Computed values

Crystal; Symmetry; Functional; Formation energy [eV atom⁻¹]
Pd-Ag-Au compound Pd6AgAu; C2/m, monoclinic; DFT (r2SCAN); -0.04